{"formula": "MgHg", "sg": "Pm-3m", "case": "r2SCAN structure", "xc": "r2SCAN with spin–orbit coupling", "ρ₀ × λ, isotropic constant electron mean free path [×10⁻¹⁶ Ω m²]": 8.84}
{"formula": "free-standing Hf₀.₅Zr₀.₅O₂ slab (parent phase: polar orthorhombic Pca21, orientation: (100), cation layers: 6)", "case": "polar axis c, Hf and Zr in alternate planes, 1×2 cell, bare, doped with 2 Y for Hf and 1 O vacancy per 51 Å² cell, dopants in the outermost cation layer at the face with the lower vacuum level before doping", "xc": "r2SCAN+rVV10", "remark": "not checked against measurements; the doped film is only metastable; the k-mesh can miss a band edge", "ionisation energy (face with the higher vacuum level before doping) [eV]": 7.59, "ionisation energy (face with the lower vacuum level before doping) [eV]": 6.18, "electron affinity (face with the higher vacuum level before doping) [eV]": 3.61, "electron affinity (face with the lower vacuum level before doping) [eV]": 2.20, "calculated energy gap (counting any surface states) [eV]": 3.98}
{"formula": "non-crystalline InGaZnO₄", "case": "O atom (bonded to 3 In and 1 Ga; 2.65 Å from the defect) at an O vacancy holding one H (charge +1; as H on metal; the missing O was bonded to 2 In and 1 Zn; nearest metals In at 2.0 Å, In at 2.2 Å, Zn at 2.6 Å, Ga at 3.4 Å and Ga at 3.6 Å)", "xc": "DFT-r2SCAN", "remark": "such values missed their lab check; a learned potential made the glass; includes a lasting rearrangement of the glass", "electric quadrupole coupling constant C_Q of the O-17 nucleus [MHz]": -1.99, "quadrupolar asymmetry parameter η_Q": 0.86}
{"formula": "an isolated pair of neutral Cs and Au atoms", "case": "lowest electronic state found, relative to the separate atoms", "xc": "scalar-relativistic LDA", "remark": "not checked against measurements", "energy relative to the separated atoms at R = 0.9 Å [eV]": 559.0, "energy relative to the separated atoms at R = 1 Å [eV]": 350.7, "energy relative to the separated atoms at R = 1.1 Å [eV]": 221.6, "energy relative to the separated atoms at R = 1.2 Å [eV]": 141.3, "energy relative to the separated atoms at R = 1.3 Å [eV]": 90.85, "energy relative to the separated atoms at R = 1.4 Å [eV]": 58.63}
{"formula": "aqueous equilibrium [La(H2O)9]³⁺ + Cl⁻ ⇌ [LaCl(H2O)7]²⁺ + 2 H2O", "xc": "r2SCAN-D4/SMD//B3LYP-D4 with 12 explicit outer waters", "remark": "the same calculation in ωB97M-V/SMD missed its lab check; the method's mean absolute error on like measurements is 1.9 log units; a species may have a lower form", "log K for binding at 25 °C": -3.0}
{"formula": "NiAl (nickel monoaluminide)", "sg": "Pm-3m, #221", "case": "diffusion of interstitial hydrogen", "xc": "r2SCAN+rVV10 on rescaled r2SCAN geometries", "remark": "not checked against measurements", "3D migration energy barrier E_m without zero-point correction [eV]": 0.55, "E_m for 3D diffusion (incl. r2SCAN ZPE) [eV]": 0.56}
{"formula": "c-indium sesquioxide", "case": "Pd_{In} defect, S6-symmetric In site, charge +1, no free-carrier scattering", "xc": "HSE06 (partly with r2SCAN force constants) + T-matrix and Boltzmann transport", "remark": "the same calculation in r2SCAN missed its lab check on dopants that give free carriers; the defect's scattering is probably a little low", "phonon thermal conductivity at 300 K and a defect density of 1 × 10¹⁷ cm⁻³ [W m-1 K-1]": 12.8, "κ_L at 300 K with 1 × 10¹⁸ defects/cm³ [W m-1 K-1]": 12.7, "lattice thermal conductivity at 300 K for a defect concentration of 1 × 10¹⁹ cm⁻³ [W m-1 K-1]": 12.7, "κ_latt(300 K) at a defect concentration of 1×10²⁰ cm⁻³ [W m-1 K-1]": 12.2, "lattice thermal conductivity (LTC) with 1 × 10^21 defects/cm^3 at T = 300 K [W m-1 K-1]": 9.46}
{"formula": "clean Ge(001)-2×1, strained by +1.5% in its plane", "case": "reaction SiH3CH3(g) → SiH2CH3* + H* (dissociative adsorption) at the two atoms of one dimer (bare Ge and bare Ge), 2.64 nm² cell", "xc": "r2SCAN+rVV10", "ΔZPE‡ (transition state minus adsorbed state) [eV]": -0.05, "zero-point vibrational contribution to the energy of the activated complex, relative to the separated reactants [eV]": -0.03, "ZPE correction to the adsorption energy of the unreacted adsorbed state [eV]": 0.02, "ZPE(product) − ZPE(separated reactants) [eV]": 0.03}
{"formula": "MoSi₂ (molybdenum disilicide)", "sg": "I4/mmm, #139", "case": "Ni_{Si} defect", "xc": "RPBE on r2SCAN geometries", "remark": "not checked against measurements; may not be converged with the cell's size", "heat of solution of nickel (references: bulk Ni and bulk Si) [eV]": 1.42}
{"formula": "Ti₅Si₃ (pentatitanium trisilicide)", "sg": "P6₃/mcm, #193", "case": "Auᵢ defect", "xc": "RPBE on r2SCAN geometries", "remark": "not checked against measurements; it pushes an atom of Si off its site", "heat of solution of Au from bulk gold [eV]": 1.23}
{"formula": "Hf₀.₅Zr₀.₅O₂ doped with 12.5% Nb (cation-site basis) in the polar orthorhombic Pca2_1 phase, with 3.12% cation vacancies (cation-site basis) as charge compensation", "case": "stress-free, one quasi-random Zr14Hf13Nb4O64 cell", "xc": "DFT (LDA)", "remark": "not checked against measurements", "arithmetic mean of the Voigt and Reuss bulk moduli [GPa]": 210, "Hill average of the shear modulus, μ_H [GPa]": 106}
{"formula": "the reaction SiH2I2* → SiHI2* + H* on Si-terminated TiSi(210) (axes b < c < a)", "xc": "rev-vdW-DF2", "remark": "it probably has a faster way to split", "breaking Si-H bond distance at the TS [angstrom]": 1.98, "abs(ν_imag) at the TS, rigid slab [cm-1]": 502, "net Bader charge on the adsorbate in the activated complex [e]": -0.93, "ZPE correction to E_a,fwd [eV]": -0.08}
{"formula": "amorphous HfO₂ with 6.7 OH per 100 Å² of surface", "case": "reaction O-H* + Hf(MeCp)2Me2 → O-Hf(MeCp)Me2* + MeCpH (Hf(MeCp)2Me2 = dimethylbis(methylcyclopentadienyl)hafnium) at a full inhibitor layer of bis(dimethylamino)dimethylsilane (bound by SiMe2(NMe2)2 + H* → SiC4H12N* + C2H7N; 1.7 per nm²), 1.19 nm² cell", "xc": "r2SCAN+rVV10", "remark": "not checked against measurements; a higher saddle may lie on the way; a surface atom is drawn up, over an unknown barrier; an unconfirmed saddle; one patch of a glass that a learned potential made", "transition-state energy relative to the separated reactants [eV]": 2.64, "change in transition-state energy on inhibition, inhibited minus uninhibited, most favourable site on each surface [eV]": 2.69}
{"formula": "diamond cubic Si", "sg": "Fd-3m", "case": "interstitial Zn, charge +1, spin 1/2, about Td symmetry, nucleus: Si with 4 Si at 2.35 to 2.36 Å, 4.83 Å from the atom with the most spin, mean of 4 alike", "xc": "r2SCAN on HSE06 geometries", "remark": "probably depends on the cell's size; the isotropic part lacks core polarization", "²⁹Si isotropic hf coupling (A_xx + A_yy + A_zz)/3 [MHz]": -65.9, "²⁹Si anisotropic hyperfine parameter b (with A∥ = a + 2b) [MHz]": -4.96}
{"formula": "adsorbate-free (111) surface of CoSi₂ with Si/Co/Si as its top three atomic layers", "case": "O atom (bonded to S) of intact adsorbed SOCl2, coverage 0.91 per nm²", "xc": "r2SCAN ΔSCF on r2SCAN+rVV10 geometries", "remark": "not checked against measurements; at best metastable, as a reacted form is lower", "O 1s binding energy shift relative to O bonded to S in gas-phase SOCl₂ (work function of the adsorbate-free surface added) [eV]": -3.20, "O 1s initial-state shift vs. S-bound O in SOCl₂(g), adsorbate-free surface work function added [eV]": -0.44, "final-state contribution to the O 1s core-level shift relative to O bonded to S in gas-phase SOCl₂, with the work function of the adsorbate-free surface added [eV]": -2.76}
{"formula": "free-standing Hf₀.₅Zr₀.₅O₂ slab (parent phase: polar orthorhombic Pca21, orientation: (001), cation layers: 6)", "case": "polar axis c, Hf and Zr in alternate planes, with 1 × (F⁻ added on the positive face and O replaced by F on the negative face) per 26 Å² cell", "xc": "one-shot HSE06 on r2SCAN+rVV10 orbitals and geometries", "remark": "not checked against measurements; the k-mesh can miss a band edge", "E_ea relative to the bulk conduction-band edge (positively polarised face) [eV]": 1.69, "electron affinity (EA) based on the bulk conduction band edge, on the face with negative polarisation charge [eV]": 2.62}